First-principles data

| crystal | space group | system | method | remark | result |
|---|---|---|---|---|---|
| RhAsS | #29 | (010) surface plane, thickness t = 5.8 Å | LDA | - | E_vac − E_CBM 4.86 eV |
| MnNi2Zn | #225 | neutral V_Ni defect, 32-atom cell, chemical potentials of the pure elements | PBEsol | - | ΔE_f 1.08 eV |
| TiCoSi | #189 | - | HSE06 | - | calculated bandgap energy 0.00 eV |
| NbAl4 | #8 | - | r2SCAN | - | enthalpy of formation -0.21 eV atom⁻¹ |
| CaCu3 | #166 | (11-20) surface plane, thickness t = 4.1 Å | optB88-vdW | doubtful | near-Fermi-level density of states (DOS, window half-width ≈ 0.2 eV) 0.364 states/eV per atom |
| Mg4PtPdGe2 | #187 | (11-20) surface plane, thickness t = 8.8 Å | PBEsol | - | work function Φ 4.14 eV |
| PuCl3 | P63/m | (0001) surface, 10.4 Å film | LDA+U+SOC | - | E_vac − E_CBM 3.96 eV |
| Ta4AuC2As | P-6m2 | - | HISS | - | calculated bandgap energy 0.00 eV |
| Pd2InSb | #14 | (100) surface plane, thickness t = 7.9 Å | PBEsol | doubtful | near-Fermi-level density of states (DOS, window half-width ≈ 0.2 eV) 0.445 states/eV per atom |
| ordered Hf2.5Zr1.5N | #15 | neutral O_i defect, simulation box of 40 atoms | r2SCAN | - | maximum host-atom displacement 0.063 Å |
| TiWCr2N2 | #99 | O_N defect (next to 1 Cr, 1 Ti and 4 W), substituted fraction x = 1/8 | MS0 | doubtful: it includes the strain energy of another functional's geometry | substitution energy -0.78 eV |
| Zr2Ti2CrN5 | #107 | - | HSE06 | not the ground state; doubtful: it includes the strain energy of another functional's geometry | enthalpy of formation -1.54 eV atom⁻¹ |